compound & space group & theory & result \\
\hline
InCo$_4$La$_2$Ge$_3$ & P-4m2 & r²SCAN & occupation n_5s per In atom 1.2; mean energy of the filled indium 5s states measured from the Fermi level -5.99 eV; occupation n_5p per In atom 2.2; mean energy of the filled indium 5p states measured from the Fermi level -3.46 eV; occupation n_4s per Ge atom 1.4; mean energy of the filled germanium 4s states measured from the Fermi level -8.91 eV \\
GaIrFe & P-62m & r²SCAN & K$_0$ 190 GPa \\
Pu$_3$UTl$_3$Se$_8$ & R-3m & r2SCAN+rVV10 & distance between the nearest uranium and selenium atoms 2.85 Å; distance between the nearest plutonium and selenium atoms 2.92 Å; distance between the nearest thallium and selenium atoms 3.30 Å \\
MoCuCs$_2$S$_4$ & Fddd & r2SCAN+rVV10 shifted to the HSE06 gap & calculated excess of the optical onset over the energy gap 0.17 eV; lowest photon energy with direct absorption coefficient α$_{dir}$ ≥ 10 μm⁻¹ 2.16 eV; α at 589 nm (direct transitions only) 9.0 per μm; ideal solar cell efficiency η (thickness L = 0.5 μm, direct absorption) 21.9 % \\
Pd$_9$Sc$_2$Sr & R-3m & r²SCAN & volume-normalized absorption cross section of a small nanosphere in water (400–700 nm) 16 μm²/μm³; volume-normalized absorption cross section of a small nanosphere in water (700–1350 nm) 4.3 μm²/μm³ \\
Li$_3$Rb$_2$F$_5$ & Ibam & r²SCAN & electron DOS effective mass 0.70 mₑ; electron effective density of states (Nc) at room temperature 1.5e+19 cm^-3; splitting between the lowest and second-lowest conduction bands 1.24 eV; hole effective mass m$_h$* 3.6 mₑ; hole density-of-states effective mass 6.8 mₑ; effective valence band density of states (300 K) 4.4e+20 cm^-3 \\
Fe$_6$CrGe & P4/mmm & r²SCAN & occupation n_3d per Cr atom 5.0; mean energy of the filled chromium 3d states measured from the Fermi level -3.19 eV; occupation n_3d per Fe atom 6.8; mean energy of the filled iron 3d states measured from the Fermi level -2.79 eV; occupation n_4s per Ge atom 1.5; mean energy of the filled germanium 4s states measured from the Fermi level -10.17 eV \\
CoMn$_5$Ta$_6$ & Immm & r²SCAN & (ρλ)_max (worst transport axis) 23.9 ×10⁻¹⁶ Ω m²; transport spin polarization -30 % \\
Tc$_2$NiCsO$_8$ & P-1 & r2SCAN+U & mean atomic volume 17.7 A^3/atom \\
BaLaZrN3 & P21/m & HSE & calculated direct gap E$_g$^dir 1.73 eV; calculated band gap with SOC 1.73 eV \\
Ga$_5$AgSe$_4$S$_4$ & P-42m & r²SCAN & main component V$_{zz}$ of the EFG tensor at Ag -5.83 ×10²¹ V/m²; η of the EFG at Ag 0.00; main component V$_{zz}$ of the EFG tensor at Se -29.6 ×10²¹ V/m²; η of the EFG at Se 0.39; main component V$_{zz}$ of the EFG tensor at S -10.6 ×10²¹ V/m²; η of the EFG at S 0.07 \\
Ni$_4$La$_2$SbAs$_3$ & P-4m2 & r²SCAN & occupation n_5d per La atom 2.3; occupation n_4f per La atom 0.2; mean energy of the filled lanthanum 4f states measured from the Fermi level -1.89 eV; occupation n_3d per Ni atom 8.9; mean energy of the filled nickel 3d states measured from the Fermi level -1.96 eV; occupation n_5s per Sb atom 1.5 \\